We ran r²SCAN+rVV10 on an I atom (bonded to 3 Cu of the surface; one of 3 alike) of reacted GaI3 (split into GaI (on Cu) and 2 × I (on Cu)) on pristine copper (111) substrate (θ = 1.14 nm⁻²) (remark: other products may be lower) and found that its shortest bond length I-Cu (to the surface) is 2.65 Å, its longest bond length I-Cu (to the surface) is 2.68 Å and its height above the adsorbate-free surface's top heavy atom is 2.3 Å.